Within ωB97M-V/C-PCM//B3LYP-D4, the aqueous cleavage of the Ge-Si bond of GeH2(OH)-SiH3 (a cluster model of SiGe) by HF with H3O⁺ (3 further explicit waters, etchant at 1 mol/L, its parts already together, an alternative to the lowest path found, associative path) (remark: this method missed its lab check; ωB97M-V's barriers for Ge and SiGe are far above those from measured etch rates) is found to have a Gibbs energy of activation at 25 °C taken as the largest increase from the reactants or any preceding minimum of 173.5 kJ mol⁻¹.
The etch step (*N)2(*NH)Si(OH) + HF(g) + NH3(g) → (*N)2(*NH)SiF + H2O(g) + NH3(g) (HF replacing OH, with NH3 as the proton's relay) on β-Si3N4(0001) surface with 6.0 OH groups and 6.0 NH groups per nm² (1.50 nm² supercell) was studied in HSE06-D3(BJ)//r²SCAN+rVV10 with a ωB97M-V cluster correction (remark: r2SCAN+rVV10 missed its lab check on barriers; a higher saddle may lie on the way; a lower path may exist; a proton is already shared or passed in the adsorbed state; the saddle covers only a later part of the step; the surface is metastable, as it has a lower form), where its activation barrier relative to the adsorbed reactants equals 1.46 eV.
An N atom (bonded to H and 2 C, and to Hf of the surface) of intact adsorbed HNEt2 on a-HfO2 (6.7 OH/nm²) (surface coverage 0.84 nm⁻²) was studied in HSE06 ΔSCF on r²SCAN+rVV10 geometries (remark: not checked against measurements; one small patch, and a learned potential made the glass), where its core-level N 1s binding-energy shift (relative to N bonded to H and 2 C in gaseous HNEt2) equals -0.07 eV.
Within RPBE//rev-vdW-DF2, the reaction Si3H8* → SiH3SiH2SiH2* + H* on Co/Si-terminated CoSi(100) precovered with 2.6 acac per nm² (1.56 nm² cell, acac: acetylacetonate) (remark: an adsorbate has partly split; it may split as it lands; the top lies below the separated reactants or products) is found to have an activation barrier relative to the adsorbed reactant of 0.04 eV.
Within LAK on r²SCAN geometries, an O atom (bonded to 2 In and 2 Zn; 3.90 Å from the defect) at interstitial H (charge +1; as a hydroxyl; nearest metals Zn at 2.4 Å, Ga at 2.5 Å, Zn at 2.5 Å, In at 2.9 Å and In at 3.1 Å) in amorphous indium gallium zinc oxide with an atomic ratio of In:Ga:Zn = 3:2:1 (remark: such values missed their lab check; a learned potential made the glass) is found to have a ¹⁷O quadrupole coupling constant (C_Q) of 2.34 MHz.
Within GGA-PBEsol, the solute Zn on the (110) surface of Mo (Im-3m) (unreconstructed, with the step along [1-11], on the vicinal (5 4 -1) surface with terraces 11.5 Å wide, one Zn per 8.1 Å of step, with Zn attached to the step as an adatom) is found to have a z − z(unrelaxed step edge) of -0.16 Å, a Δx from the unrelaxed step edge (+x towards the lower terrace) of 2.45 Å and a shortest Zn-Mo interatomic distance of 2.57 Å.
Within r2SCAN meta-GGA, an In atom (bonded to 6 O; 3.46 Å from the defect) at interstitial H (charge +1; as a hydroxyl; nearest metals Ga at 2.4 Å, Ga at 2.5 Å, Ga at 2.6 Å, Ga at 3.0 Å and Ga at 3.4 Å) in amorphous In-Ga-O with In:Ga = 1:5 (remark: not checked against measurements; a learned potential made the glass; without the cell's charged background, about 0.2 eV higher per unit of positive charge; with the core hole its sign may differ) is found to have an In 1s binding energy shift in the initial-state approximation, relative to the In mean in the pristine film of 0.12 eV and a ΔE_B(In 1s, initial state) with respect to the same site in the defect-free cell of 0.14 eV.
Within rev-vdW-DF2 + harmonic transition-state theory, inward diffusion of B at the Al-terminated gamma-TiAl(110) surface (indices of the four-atom cell, 1.5 B atoms/nm², from its most stable site up to 2.15 Å deep to that 2.15 to 5 Å deep) (remark: not checked against measurements; a whole plane shifted sideways, so it may depend on the slab's size) is found to have a log10 k (k in s⁻¹) at 200 °C of -10.0, a log10 k (k in s⁻¹) at 300 °C of -6.0 and a log10 k (k in s⁻¹) at 400 °C of -3.1.
Within CCSD(T)//ωB97X-D3(BJ), the gas-phase dissociative ionization e⁻ + GaMe3(NHMe2) → GaMe2(NHMe2)⁺ + CH3 + 2 e⁻ (remark: not checked against measurements) is found to have a 0 K thermochemical limit for the reaction of 8.15 eV.
gaseous Ru(OH)F5 was studied in ωB97M-V//ωB97X-D3(BJ) (remark: spin-contaminated), where its ground-state multiplicity equals 3.
gallium-doped Hf0.25Zr0.75O2 in the polar Pca2_1 phase, Ga on 6.25% of cation sites with compensating V_O on 1.56% of O sites (fully relaxed, single Zr23Hf7Ga2O63 SQS) was studied in HSE06 hybrid DFT, where its tr(ε^S)/3 (static, relative) equals 26.1, its κ along the long axis a (static, fixed strain) equals 20.4, its static relative permittivity ε_r along the b axis at constant strain equals 26.7 and its static dielectric constant along the polar c axis at fixed strain equals 31.1.
Within r²SCAN+rVV10, one Cr adatom at the triangular-microfaceted B step of the Hf(0001) surface (remark: this method missed its lab check on barriers; the slab's magnetism may be an artefact) is found to have an upper-terrace diffusion barrier (hopping) of 0.030 eV, a ledge diffusion barrier, hopping at the foot of the step of 0.250 eV, a hopping barrier for interlayer transport down the step, measured from the upper-edge site of 1.142 eV, an Ehrlich-Schwoebel (ES) barrier, hopping mechanism, as descent saddle minus terrace saddle of 1.179 eV, an E_ex for descent of the step (from the upper edge) of 0.712 eV and a step-edge (Ehrlich–Schwoebel) barrier for interlayer exchange, descent saddle minus terrace saddle of 0.750 eV.
A Cl atom (in Cl2Mo; bonded to Mo) of reacted MoCl5 (split into Cl2Mo (on Ta) and 3 × Cl (on Ta)) on bare θ-TaN(0001), ending in Ta (surface coverage 1.12 nm⁻²) was studied in r²SCAN ΔSCF on r²SCAN+rVV10 geometries (remark: not checked against measurements; the surface is metastable, as it has a lower form; other products may be lower), where its Cl 2p3/2 binding energy shift relative to Cl bonded to H in gas-phase HCl (work function of the adsorbate-free surface added) equals -4.40 eV, its Cl 2p3/2 BE shift, initial-state part (adsorbate-free surface WF added, reference: Cl bonded to H in gas-phase HCl) equals -0.57 eV and its Cl 2p3/2 BE shift due to final-state effects, referenced to Cl bound to H in HCl vapor (WF of the adsorbate-free surface added to the BE) equals -3.83 eV.
Within rev-vdW-DF2 with spin-orbit coupling, a bilayer of GaSe-type Ga2SSe (S-Ga-Ga-Se from the bottom) on ZrS2 in AbC AbbA stacking (registry given bottom first, anions in caps, strained to a shared lattice constant a) (remark: not checked against measurements) is found to have a VB maximum position w.r.t. the vacuum above the slab (at 0.14 of the Γ→K segment) of -5.936 eV, a layer-projected weight of the valence band maximum (VBM) on layer 1 from the bottom of 15 %, a layer-projected weight of the valence band maximum (VBM) on layer 2 from the bottom of 85 %, a vacuum-aligned CBM at M (top-side vacuum reference) of -5.197 eV, a fraction of the CBM state localized on layer 1 from the bottom of 98 % and a fraction of the CBM state localized on layer 2 from the bottom of 2 %.
Within LAK on r²SCAN geometries, an O atom (bonded to 3 In and 1 Zn; 3.35 Å from the defect) at an O vacancy (charge +2; the missing O was bonded to 2 In and 2 Ga; nearest metals In at 2.2 Å, Ga at 2.3 Å, Ga at 2.4 Å, In at 2.7 Å and Ga at 3.3 Å) in am-InGaZnO4 (remark: such values missed their lab check; a learned potential made the glass) is found to have a ¹⁷O quadrupole coupling constant (C_Q) of -1.38 MHz.
Within r2SCAN meta-GGA, Cu-for-Co substitution at the coincidence-site-lattice interface of CoSi2(111) and 3C-SiC(111), both Si-terminated (Γ = 1/1.10 atoms/nm², 9:13 interface supercell, twisted by 13.9°, SiC lattice strained 1.5% and 1.5%) (remark: not checked against measurements; an idealized interface, with no sites tried inside the SiC) is found to have a minimum segregation energy over all sites, relative to a substitutional site in bulk CoSi2 (negative if bound) of -0.28 eV.